Computed values

## tetragonal NbScPb2O6 (P4/mmm)
LDA results
remark: doubtful: it includes the strain energy of another functional's geometry
formation energy from the elements: -2.59 eV atom⁻¹

## trigonal MoWS2Se2 (P3m1), (0001) plane strained biaxially by -1.2%
SevenNet-l3i5+D3(BJ) (machine-learned potential) results
lowest q = 0 optical phonon frequency ν_opt (minus sign if imaginary): 17.97 cm-1

## monoclinic ordered CdS0.5Te0.5 (Cm)
PBEsol results
ρ: 6.622 g cm⁻³
mean NN distance: 2.696 Å
length of lattice vector a: 7.362 Å
unit-cell parameter b: 3.907 Å
cell length c: 7.299 Å
conventional unit cell angle β: 113.3 deg

## rhombohedral Zn5SSe2Te2 (R3m), -1.2% [11-20] uniaxial strain
PBE+D3(BJ) results
remark: doubtful: the gap is so narrow that the bands may be inverted
hole effective mass (harmonic mean over directions): 0.177 m0